[r2SCAN] ordered Sr0.5Ca1.5Li (P4mm, #99): formation energy per atom = 0.01 eV per atom
[r2SCAN] Co2FePb (Fm-3m, #225): formation energy per atom = 0.27 eV per atom
[rVV10] HfNbPtSe6 (P3m1, #156): formation energy per atom = -0.78 eV per atom
[PET-MAD-S 1.6 (machine-learned potential)] Ta4WV (P4/mmm, #123): formation energy per atom = -0.04 eV per atom
[PET-OMAD-S (machine-learned potential)] TaW7 (P4/mmm, #123): formation energy per atom = -0.04 eV per atom
[r2SCAN] ordered Ag2GeTe2.5S0.5 (Cm, #8): formation energy per atom = -0.10 eV per atom
[HSE06] Ti3Ir2Si3 (P-62m, #189) (remark: doubtful: it includes the strain energy of another functional's geometry): formation energy per atom = -0.84 eV per atom
[HSE06] PtAg3 (P63/mmc, #194) (remark: doubtful: it includes the strain energy of another functional's geometry): formation energy per atom = -0.01 eV per atom